Computed values

We ran DFT-r2SCAN on C14 Os2Zr and found that its electronic density of states at the Fermi level N(EF) is 0.80 per eV per atom.
We ran DFT-r2SCAN on potassium zirconium phosphate (KZr2(PO4)3) (R-3c) and found that its elastic stiffness constant C11 is 184 GPa, its elastic stiffness constant C12 is 95.0 GPa, its elastic stiffness constant C13 is 97.7 GPa, its elastic stiffness constant C33 is 163 GPa, its elastic stiffness constant C44 is 67.6 GPa and its elastic stiffness constant C14 is -14.2 GPa.